PBEsol+D3 predicts that CdHg4Te5 (I-4m2, tetragonal) has a ΔE_f of -0.09 eV atom⁻¹.
PET-OMAD-S (machine-learned potential) gives Zr3Ta2C5 (R-3m, rhombohedral) an incompressibility of 248 GPa.
r2SCAN gives the Ir_Y[0] defect in cubic Laves phase YIr2 (24-atom simulation cell) a DOS within ~0.4 eV of E_F of 0.811 states/eV per atom.
LDA gives the (001) surface of AgCuSn (I4/mmm) (6.3 Å film) (remark: doubtful: it includes the strain energy of another functional's geometry) a surface energy per unit area of 0.62 J/m2.